First-principles data

crystal & symmetry & method & result \\
\hline
CoLa4Pt & C2/c & r²SCAN & Vzz at the Co nucleus 14.9 ×10²¹ V/m²; EFG asymmetry parameter η at the Co site 0.22; magnitude of the Co quadrupole coupling constant 151 MHz; Co NQR frequency ν_NQR (highest line) 32.2 MHz \\
Cu8GaZn2 & C2/m & r²SCAN & number of 4p electrons per gallium atom in filled states 2.9; occupied Ga 4p band center relative to the Fermi level -4.11 eV \\
Hf2N2O & P1 & r²SCAN & hole effective mass at 15° from [101] 0.83 m₀; hole effective mass at 19° from [011] 2.4 m₀; hole effective mass at 12° from [110] 6.2 m₀ \\
BaO4ScSr & I4mm & r²SCAN & NN Sc–O separation 2.06 angstrom; NN Ba–O separation 2.51 angstrom; NN Sr–O separation 2.56 angstrom \\